DFT results

With PET-OMAD-S (machine-learned potential), we obtain for Hg substituting for Ag in Ca2AgIn [Fm-3m] (1 in 8) a substitution energy of -0.78 eV.

Calculations on an Al-on-Zn substitution (site 3 of 4) in Hg3Zn5Te8 [Cm] (1 in every 10 substituted) with WC (remark: doubtful: it includes the strain energy of another functional's geometry) yield a substitution energy of 0.48 eV.

With r2SCAN+SOC, we obtain for Nb substituting for Hf in Hf2TiTaN [P4/mmm] (1 in 12) (remark: doubtful: it includes the strain energy of another functional's geometry) a substitution energy of 0.29 eV.

Calculations on a Pd-on-Pt substitution in CoPtCu2 [P4mm] (1 in every 8 substituted) with GGA-PBEsol yield a substitution energy of 0.21 eV.

With GGA-PBEsol, we obtain for a Sn-on-Al substitution (site 3 of 4) in Ca3YAl8 [P3m1] (1 in every 24 substituted) a substitution energy of -0.21 eV.

With GGA-PBEsol, we obtain for a Hf-on-Ta substitution in TaV2Si6 [C222] (1 in every 4 substituted) a substitution energy of 0.18 eV.

With r2SCAN+rVV10, we obtain for an As-on-Te substitution (site 1 of 7) in W4STe7 [P3m1] (1 in every 28 substituted) a substitution energy of 0.66 eV.

With PET-OMat-S (machine-learned potential), we obtain for P substituting for As in HfRhAs [Pnma] (1 in 8) a substitution energy of -0.86 eV.